Computed values

Calculations on La8Sb7 in Fm-3m with r²SCAN yield a highest magnetic moment on any atom of 0.05 μ_B, a magnetisation μ_0M of 0.03 T, an unsigned degree of spin polarisation at E_F of 21 % and a magnetic energy difference ΔE = E_other − E_FM (lowest-energy other order) of 3.2 meV per magnetic atom.
Calculations on Ge₄O₁₂ThZn₂ in No. 12 with r²SCAN yield a crystallographic density D_x of 6.64 g/cm^3, an energy relative to competing phases of 16 meV/atom and a cohesive energy (E_coh) of 5.23 eV per atom.
With r2SCAN+rVV10, we obtain for the thallium aluminum fluoride TlAlF₆ in No. 84 a m_e* of 0.48 m₀.
With HSE06+D3, we obtain for ZnAl2Te4 in I-42m a formation energy of -0.52 eV per atom.
Calculations on the (101) marcasite ruthenium diphosphide surface with RPBE yield a ΔE_H (RPBE) of -0.46 eV, a RPBE E_ad(CH₃) of 0.11 eV and an E_ads(H) − E_ads(CH₃) (RPBE) of -0.57 eV.
Calculations on the (0001) face of praseodymium gold silicide PrAuSi in No. 194 with r²SCAN yield a specific surface energy of 1.41 J/m2.
Calculations on the yttrium tungsten oxide Y₆WO₁₂ in No. 148 with r²SCAN yield a total magnetic moment per atom of 0.00 μB/atom.
Calculations on Nb-doped WS₂ (10^20.55 cm⁻³) grown at 1100 °C with an anion share of 0.88 with r2SCAN yield a log10 of the hole concentration in cm⁻³ of 20.55 and a thermodynamic supersaturation of -0.248 eV.
Calculations on the (001) face of strontium copper oxide SrCu₂O₂ in No. 141 with r2SCAN+rVV10 yield a specific surface energy of 1.22 J/m2.
Calculations on the (103) face of cadmium aluminum telluride CdAl₂Te₄ in No. 121 with HSE06, with the vacuum from r2SCAN yield an ionisation potential at the HSE06 level of 6.05 eV and a HSE06 electron affinity of 3.93 eV.
Calculations on BrF₂NbO in No. 4 with r2SCAN+rVV10 yield a crystallographic density D_x of 3.36 g/cm^3 and a cohesive energy (E_coh) of 5.24 eV per atom.
Calculations on the (100) O₅SnTe surface in No. 14 with r2SCAN+rVV10 yield a depth of the valence band maximum below the vacuum level in semilocal DFT of 8.07 eV and a χ (semilocal DFT) of 6.78 eV.